a bilayer of α-In2Se3-type Ga2S3 (fourfold side down) on α-In2Se3-type Ga2S3 (fourfold side up) with its upper layer shifted 7/12 of the cell's long diagonal from AcBbA AcCbA stacking, sites lettered from the bottom, anions in capitals, AcBbA BaAcB is at 1/3; r²SCAN+rVV10 (remark: not checked against measurements); energy relative to AcBbA BaAcB stacking: 9.25 meV per unit cell; interlayer spacing between the facing atomic planes: 3.240 Å
bilayer of α-In2Se3-type Ga2Se3 (fourfold side down) on α-In2Se3-type Ga2Se3 (fourfold side up) with its upper layer shifted 5/12 of the cell's long diagonal from AcBbA AcCbA stacking, sites lettered from the bottom, anions in capitals, AcBbA BaAcB is at 1/3; r²SCAN+rVV10 (remark: not checked against measurements); energy relative to AcBbA BaAcB stacking: 7.25 meV per unit cell; interlayer spacing between the facing atomic planes: 3.371 Å
bilayer of α-In2Se3-type In2S3 (fourfold side down) on α-In2Se3-type In2S3 (fourfold side up) with its upper layer shifted 1/6 of the cell's long diagonal from AcBbA AcCbA stacking, sites lettered from the bottom, anions in capitals, AcBbA BaAcB is at 1/3; r²SCAN+rVV10 (remark: not checked against measurements; a layer's own planes slip at some shifts, so it may keep its form only by symmetry); energy relative to AcBbA BaAcB stacking: 42.74 meV per unit cell; interlayer spacing between the facing atomic planes: 3.118 Å
bilayer of α-In2Se3 (fourfold side down) on α-In2Se3 (fourfold side up) in AcBbA AcCbA stacking, sites lettered from the bottom, anions in capitals; optB86b-vdW (remark: not checked against measurements; sensitive to the choice of valence shells); energy relative to AcBbA BaAcB stacking: 92.42 meV per unit cell; interlayer spacing between the facing atomic planes: 3.809 Å